{"formula": "O-precovered Mo(110) (θ = 0.5 ML, threefold hollows, 2×1 structure)", "case": "reaction C4H9S* → C4H8 + S* + H* at a full inhibitor layer of butanethiol (bound by BuSH → C4H9S* + ½ H2; 5.0 per nm²), 1.82 nm² cell", "xc": "transition-state theory on optB88-vdW//r²SCAN+rVV10", "remark": "r2SCAN+rVV10 missed its lab check on layers' densities and losses; with estimated vibrations", "forward Arrhenius activation energy at 250 °C [eV]": 1.27, "decadic logarithm of the rate constant for the forward step in s⁻¹ at 250 °C": 0.8, "common logarithm of the rate coefficient for the reverse process (per second) at 250 °C": 3.3, "activation energy from the local Arrhenius slope for gaseous product desorption at 250 °C [eV]": 0.85, "base-10 logarithm of the product desorption rate constant in s⁻¹ at 250 °C": 9.4}